trigonal MgCdHg$_{2}$Se$_{4}$ (P3m1), ordered P3m1 structure with 20% unlike-atom pairs by HSE06 → theoretical bandgap 0.76 eV
tetragonal Ga$_{2}$AlAs$_{3}$ (I$\bar{4}$m2), (001) plane strained biaxially by +2.4%, remaining dimensions unchanged by GGA-PBEsol (remark: without LO-TO splitting) → maximum zone-center phonon frequency (no LO-TO splitting) 353 1/cm
hexagonal Hf$_{4}$GaGeSi$_{2}$ (P$\bar{6}$m2) by r²SCAN → volume 19.8 Å^3/atom
hexagonal Mo$_{2}$AlN (P6$_{3}$/mmc), biaxial ε$_{∥}$ = -1%, (11$\bar{2}$0) plane by GGA-PBEsol → volume 12.5 Å^3/atom
AgP$_{2}$BiSe$_{6}$, sheet by revTPSS → hole effective mass (harmonic mean over directions) 0.954 m0
rhombohedral Y$_{2}$ScAlO$_{6}$ (R$\bar{3}$), uniaxial strain ε = -0.8% along [0001] by PBE0 → theoretical min. direct gap 6.860 eV
hexagonal Zr$_{6}$SiAs$_{2}$ (P$\bar{6}$2m) by GGA-PBEsol (remark: without LO-TO splitting) → maximum zone-center phonon frequency (no LO-TO splitting) 433 1/cm
monoclinic Al$_{2}$Se$_{3}$S$_{2}$ (Cm) by r²SCAN → ΔE$_{f}$ -0.74 eV per atom